We ran a collision-limit estimate on r²SCAN-D4//PBE0-D3(BJ) on the gas-phase reaction Nb(SiH3)Cl4 → NbCl4 + SiH3 (remark: not checked against measurements) and found that its upper limit of log10 k∞ (k∞ in s⁻¹) at 200 °C is 3.2, its upper limit of log10 k∞ (k∞ in s⁻¹) at 300 °C is 5.7 and its upper limit of log10 k∞ (k∞ in s⁻¹) at 400 °C is 7.5.
When SiF4 adsorbed on Si0.5Ge0.5(100)-(2×1), with one Cl on each dimer atom (coverage 0.82 per nm², intact) is calculated with HSE06-D3//r²SCAN+rVV10 (remark: not checked against measurements; one random arrangement of the alloy), the adsorption energy, negative when adsorption is favourable is -0.19 eV.
We ran HSE06 on r²SCAN geometries on an In atom (bonded to 6 O; 3.02 Å from the defect) at interstitial H (charge -1; as a hydroxyl; nearest metals Ga at 2.3 Å, Ga at 2.5 Å, Zn at 2.8 Å, In at 2.9 Å and In at 3.0 Å) in amorphous InGaZnO4 (remark: such values missed their lab check, which had only other elements; a learned potential made the glass; it may ionize in a larger cell; metals trap two of the electrons, and in HSE06 such forms are almost never as stable as charge +1; includes a lasting rearrangement of the glass) and found that its quadrupole coupling constant C_Q of ¹¹⁵In is -181 MHz.
When the gas-phase reaction WF4 + NH3 → WF3(NH2) + HF is calculated with ωB97M(2)//PBE0-D3(BJ) (remark: not checked against measurements), the heat of reaction at 298 K (ΔH, negative if exothermic) is 39.2 kJ/mol.
We ran harmonic transition-state theory on RPBE//rev-vdW-DF2 on the reaction CH2CCHCCH* → CH2CCHCC* + H* on Al/Rh-terminated RhAl(110) and found that its log10 of the forward rate coefficient in s⁻¹ at 200 °C is 1.7, its log10 of the forward rate coefficient in s⁻¹ at 300 °C is 3.7, its log10 of the forward rate coefficient in s⁻¹ at 400 °C is 5.2, its log10 of the reverse rate constant in s⁻¹ at 300 °C, per site at unit coverages is 7.3 and its log10 of the reaction probability per gas-surface collision at 300 °C is -0.4.
When an In atom (bonded to 5 O; 3.84 Å from the defect) at interstitial H (charge -1; as H on metal; nearest metals Zn at 1.6 Å, Zn at 2.0 Å, Ga at 2.5 Å, In at 3.2 Å and In at 3.2 Å) in In-Ga-Zn oxide (amorphous, 4:2:3 metal atomic ratio) is calculated with HSE06 on r²SCAN geometries (remark: such values missed their lab check, which had only other elements; a learned potential made the glass; usually not the lowest form at this charge; the sign means little, as η is near 1), the quadrupole coupling constant C_Q of ¹¹⁵In is 93 MHz.
When V$_{8}$C$_{7}$ in P4$_{3}$32, no. 212 is calculated with r²SCAN+rVV10//rev-vdW-DF2 (remark: not checked against measurements), the heat of formation at 298 K from harmonic phonons is -0.687 eV/atom.
When adsorbed SiH$_{2}$Cl$_{2}$ on amorphous Al$_{2}$O$_{3}$ at an OH coverage of 7.2 groups per nm² (undissociated, 0.90 molecules/nm²) is calculated with RPA+rSE@PBEsol//r²SCAN+rVV10 (remark: not checked against measurements; one small patch, and a learned potential made the glass; the surface is metastable, as it has a lower form; a bond of the surface opens), the adsorption energy, negative when adsorption is favourable is -1.02 eV.
We ran LAK on r²SCAN geometries on a Zn atom (neighbours O at 1.94, 1.99, 2.06 and 2.24 Å; H at 1.66 Å; nearest metal Zn at 2.76 Å; 1.66 Å from the defect) at interstitial H (charge 0; as H on metal; nearest metals Zn at 1.7 Å, Zn at 1.8 Å, In at 2.8 Å, Zn at 2.9 Å and Zn at 3.3 Å) in amorphous In-Zn-O with In:Zn = 1:2 (remark: a learned potential made the glass; the structure isn't a minimum in HSE06; this form is never the stable one in HSE06) and found that its s-orbital spin population in the atom's PAW sphere is -0.004 electrons, its spin-up minus spin-down p occupancy of the atom's PAW sphere is 0.004 electrons and its net spin of d character in the atom's projector augmented-wave sphere is 0.060 electrons.
We ran scalar-relativistic LDA on an isolated Be⁰–Nb⁰ atom pair (zero of energy at infinitely separated atoms, lowest electronic state obtained) (remark: not checked against measurements) and found that its interaction energy at a separation of 0.35 Å is 1003.7 eV, its interaction energy at a separation of 0.4 Å is 711.4 eV, its interaction energy at a separation of 0.45 Å is 514.3 eV, its interaction energy at a separation of 0.5 Å is 379.9 eV, its interaction energy at a separation of 0.6 Å is 219.7 eV and its interaction energy at a separation of 0.7 Å is 133.8 eV.
We ran r2SCAN meta-GGA on a hafnium atom occupying a lead lattice site in lead zirconate titanate 50/50 (Pb$_{2}$ZrTiO$_{6}$) in R3m, no. 160 (Wyckoff 3a site, 9-fold coordinated by O, mean neighbour distance 2.77 Å) and found that its nearest-neighbor Hf-O distance (charge state +2) is 1.96 Å, its displacement of Hf from the lattice site in charge state +2 is 0.71 Å, its nearest-neighbor Hf-O distance (charge state +1) is 1.99 Å and its displacement of Hf from the lattice site in charge state +1 is 0.72 Å.
When the coincidence interface of Cu(111) with N-terminated wurtzite AlN(000-1) (matched at 13:9 surface cells, rotated by 13.9°, AlN strained by -2.2% and -2.2%) is calculated with r2SCAN meta-GGA (remark: an idealized interface; the clean interface may be only metastable), the lowest formation energy of an interfacial Cu vacancy (against bulk Cu) is 0.44 eV and the lowest formation energy of an interfacial Cu interstitial (against bulk Cu) is 0 eV.